r²SCAN+rVV10 predicts that a single O adatom on Ag(111) has a d_TS(ad–Ag), shortest, lowest-barrier hop of 2.08 Å, a saddle-point height over the outermost atom of the clean surface, lowest-energy hopping path of 1.22 Å, a Bader charge at the saddle point of the lowest-barrier hop of -0.94 e and a magnitude of the Hirshfeld atomic spin population N↑ − N↓ of the adatom at the easiest hop's saddle point of 0.00 μB.